1. hexagonal GaN, Ag-on-Ga substitution, net magnetization 1 μB (q = -1), 0 μB (q = -2), metastable geometry for q = -1: DD-r2SCAN (remark: such values missed their lab check) relaxation energy (charge -1, from the geometry of charge -2) 0.45 eV, Huang Rhys factor (charge -1, from the geometry of charge -2) 8.4, effective phonon energy (charge -1, along the -1/-2 configuration coordinate) 45 meV, relaxation energy (charge -2, from the geometry of charge -1) 0.47 eV, Huang Rhys factor (charge -2, from the geometry of charge -1) 8.7, effective phonon energy (charge -2, along the -1/-2 configuration coordinate) 46 meV